Formula & System & Functional & Remark & Result \\
\hline
a-In-Ga-O (cation ratio In:Ga = 1:2) & Ga atom (bonded to 4 O at 1.79 to 1.91 Å), defect-free, quenched sample 4 & LAK on r2SCAN geometries & such values missed their lab check; a learned potential made the glass & nuclear quadrupole coupling constant C_Q of ⁷¹Ga 15.4 MHz \\
a-Ga-Zn-O (cation ratio Ga:Zn = 5:1) & Ga atom (bonded to 4 O; 2.38 Å from the defect) at an O vacancy (charge +2; the missing O was bonded to 3 Ga; nearest metals Ga at 1.8 Å, Ga at 2.0 Å, Ga at 2.4 Å, Ga at 3.2 Å and Ga at 3.2 Å) & r2SCAN & such values missed their lab check; a learned potential made the glass; the sign means little, as η is near 1 & nuclear quadrupole coupling constant C_Q of ⁷¹Ga -14.6 MHz; quadrupolar asymmetry 0.97 \\
amorphous form of Ga$_2$O$_3$ & Ga atom (bonded to 6 O; 3.53 Å from the defect) at an O vacancy holding one H (charge +1; as H on metal; the missing O was bonded to 3 Ga; nearest metals Ga at 1.6 Å, Ga at 2.8 Å, Ga at 3.0 Å, Ga at 3.1 Å and Ga at 3.3 Å) & r2SCAN & such values missed their lab check; a learned potential made the glass & nuclear quadrupole coupling constant C_Q of ⁷¹Ga -22.2 MHz; quadrupolar asymmetry 0.45 \\
amorphous 3:2:1 indium-gallium-zinc oxide & Ga atom (bonded to 4 O at 1.82 to 1.90 Å), defect-free, quenched sample 3 & r2SCAN with semicore states & such values missed their lab check; a learned potential made the glass & nuclear quadrupole coupling constant C_Q of ⁷¹Ga -21.8 MHz \\
amorphous In-Ga oxide (In:Ga = 1:5) & Ga atom (bonded to 4 O at 1.82 to 1.96 Å), defect-free, quenched sample 6 & r2SCAN with semicore states & such values missed their lab check; a learned potential made the glass & nuclear quadrupole coupling constant C_Q of ⁷¹Ga -20.6 MHz \\
amorphous 2:3:1 indium-gallium-zinc oxide & Ga atom (bonded to 4 O; 3.67 Å from the defect) at an O vacancy (charge +2; the missing O was bonded to 2 In and 2 Ga; nearest metals Ga at 2.4 Å, In at 2.5 Å, Ga at 2.6 Å, In at 2.9 Å and In at 3.6 Å) & LAK on r2SCAN geometries & such values missed their lab check; a learned potential made the glass & nuclear quadrupole coupling constant C_Q of ⁷¹Ga 15.3 MHz \\
a-Ga-Zn-O (cation ratio Ga:Zn = 2:1) & Ga atom (bonded to 5 O; 3.75 Å from the defect) at an O vacancy holding two H (charge 0; as two H on metals; the missing O was bonded to 2 Ga and 1 Zn; nearest metals Ga at 1.7 Å, Ga at 1.9 Å, Zn at 2.0 Å, Zn at 3.0 Å and Ga at 3.1 Å) & r2SCAN & such values missed their lab check; a learned potential made the glass & nuclear quadrupole coupling constant C_Q of ⁷¹Ga 14.0 MHz; quadrupolar asymmetry 0.60 \\
amorphous Ga-Zn oxide (Ga:Zn = 1:1) & Ga atom (bonded to 4 O; to 5 O without the defect; 2.29 Å from the defect) at an O vacancy holding one H (charge -1; as H on metal; the missing O was bonded to 2 Ga and 2 Zn; nearest metals Ga at 1.7 Å, Zn at 2.1 Å, Ga at 2.3 Å, Zn at 2.4 Å and Zn at 2.8 Å) & HSE06 on r2SCAN geometries & such values missed their lab check; a learned potential made the glass; it may ionize in a larger cell; metals trap two of the electrons & nuclear quadrupole coupling constant C_Q of ⁷¹Ga -21.5 MHz \\
amorphous InGaZnO$_4$ quenched at 3 K/ps & Ga atom (bonded to 4 O; 3.50 Å from the defect) at an O vacancy (charge +2; the missing O was bonded to 1 Ga and 2 Zn; nearest metals Zn at 2.2 Å, Ga at 2.7 Å, Zn at 2.8 Å, Zn at 3.0 Å and Ga at 3.5 Å) & HSE06 on r2SCAN geometries & such values missed their lab check; a learned potential made the glass; includes a lasting rearrangement of the glass & nuclear quadrupole coupling constant C_Q of ⁷¹Ga 18.7 MHz \\
a-In-Ga-O (cation ratio In:Ga = 1:1) & Ga atom (bonded to 4 O; to 5 O without the defect; 3.98 Å from the defect) at an O vacancy with one H 3.0 Å away (charge +1; as H on metal; the missing O was bonded to 2 In and 2 Ga; the metals nearest to the vacant site are In at 2.2 Å, Ga at 2.4 Å, Ga at 2.4 Å, In at 2.8 Å and Ga at 3.4 Å) & r2SCAN & such values missed their lab check; a learned potential made the glass & nuclear quadrupole coupling constant C_Q of ⁷¹Ga -23.6 MHz; quadrupolar asymmetry 0.40 \\
amorphous 1:4:1 indium-gallium-zinc oxide & Ga atom (bonded to 4 O; 3.60 Å from the defect) at an O vacancy holding two H (charge 0; as two H on metals; the missing O was bonded to 1 In, 1 Ga and 1 Zn; nearest metals Ga at 1.7 Å, Zn at 2.1 Å, In at 2.3 Å, Ga at 3.3 Å and Ga at 3.7 Å) & LAK on r2SCAN geometries & such values missed their lab check; a learned potential made the glass & nuclear quadrupole coupling constant C_Q of ⁷¹Ga -15.1 MHz \\
amorphous 10:1:1 indium-gallium-zinc oxide & Ga atom (neighbours O at 1.85, 1.86, 2.06 and 2.11 Å; H at 1.62 Å; nearest metal In at 3.07 Å; 1.62 Å from the defect) at an O vacancy holding two H (charge 0; as two H on metals; the missing O was bonded to 3 In and 1 Ga; nearest metals Ga at 1.8 Å, In at 2.3 Å, In at 2.4 Å, In at 2.5 Å and In at 3.6 Å) & r2SCAN & such values missed their lab check; a learned potential made the glass; includes a lasting rearrangement of the glass & nuclear quadrupole coupling constant C_Q of ⁷¹Ga 17.9 MHz; quadrupolar asymmetry 0.34 \\
amorphous 2:1:2 indium-gallium-zinc oxide & Ga atom (bonded to 6 O; to 5 O without the defect; 2.45 Å from the defect) at interstitial H (charge +1; as a hydroxyl; nearest metals Zn at 2.3 Å, Ga at 2.5 Å, Zn at 2.5 Å, In at 2.7 Å and Ga at 2.9 Å) & HSE06 on r2SCAN geometries & such values missed their lab check; a learned potential made the glass & nuclear quadrupole coupling constant C_Q of ⁷¹Ga -12.7 MHz \\
a-Ga-Zn-O (cation ratio Ga:Zn = 1:2) & Ga atom (bonded to 4 O; 3.65 Å from the defect) at an O vacancy holding one H (charge +1; as H on metal; the missing O was bonded to 1 Ga and 2 Zn; nearest metals Ga at 1.8 Å, Zn at 1.9 Å, Zn at 2.6 Å, Zn at 3.4 Å and Ga at 3.4 Å) & r2SCAN & such values missed their lab check; a learned potential made the glass & nuclear quadrupole coupling constant C_Q of ⁷¹Ga 19.2 MHz; quadrupolar asymmetry 0.33 \\
amorphous 1:2:1 indium-gallium-zinc oxide & Ga atom (bonded to 5 O at 1.83 to 2.22 Å), defect-free, quenched sample 8 & LAK on r2SCAN geometries & such values missed their lab check; a learned potential made the glass & nuclear quadrupole coupling constant C_Q of ⁷¹Ga -20.7 MHz \\
amorphous 1:3:2 indium-gallium-zinc oxide & Ga atom (bonded to 4 O; 3.57 Å from the defect) at an O vacancy (charge 0; the missing O was bonded to 1 Ga and 3 Zn; nearest metals Zn at 1.2 Å, Ga at 1.4 Å, Zn at 3.0 Å, Zn at 3.2 Å and Ga at 3.2 Å) & HSE06 on r2SCAN geometries & such values missed their lab check; a learned potential made the glass; includes a lasting rearrangement of the glass & nuclear quadrupole coupling constant C_Q of ⁷¹Ga 24.1 MHz \\